Computed values

Q: What does HISS give for Ga on Si's site near the interface of Si3N4 on the polar faces of GaN (4.0 Å into the amorphous Si3N4 from interface 1, the Ga face, (0001), of GaN against Si3N4, at a site bonded to 4 N) (remark: one site in one model; a metastable level in HSE06; the same calculation in HSE06 missed its lab check)?
A: The trap energy E_T − E_V for the 0/-1 transition, with respect to the GaN valence band is 1.06 eV.